First-principles data

r2SCAN+U run on cubic B6 Mn4 O13 (211) in I4̄3m finished: surface energy σ = 1.2 J/m2
r2SCAN run on trigonal Al1 O6 Te1 Y1 (101̄0) in P3̄1c finished: surface energy σ = 1.4 J/m2
r2SCAN run on hexagonal IrB (iridium boride) in P6̄m2, (303̄1) facet finished: surface energy σ = 2.1 J/m2
r2SCAN run on orthorhombic TlCu₃Sc₂S₅ (thallium copper scandium sulfide) in Cmcm, (001) facet finished: surface energy σ = 0.4 J/m2
r2SCAN run on orthorhombic Y2TiO5 in Pnma, (210) surface finished: surface energy σ = 0.9 J/m2
r2SCAN+rVV10 run on orthorhombic Sr-Sn compound Sr₂Sn (102) in Pnma finished: surface energy σ = 0.7 J/m2
r2SCAN run on tetragonal Ge1 O4 Ti1 (114) in I4̄ finished: surface energy σ = 1.1 J/m2
r2SCAN run on cubic Dy-Mg-Pd-Ag compound DyMgPdAg (110) in F4̄3m finished: surface energy σ = 1.0 J/m2
r2SCAN run on orthorhombic Ti₃Sn (221) finished: surface energy σ = 1.6 J/m2
r2SCAN run on orthorhombic Ti-W compound TiW (111) in Cmmm finished: surface energy σ = 2.6 J/m2
r2SCAN run on trigonal SrGe₈ (strontium germanide) in P3̄m1, (011̄2) facet finished: surface energy σ = 0.8 J/m2
r2SCAN run on monoclinic ZrTi₅N₆ (zirconium titanium nitride) in C2/m, (131) facet finished: surface energy σ = 1.5 J/m2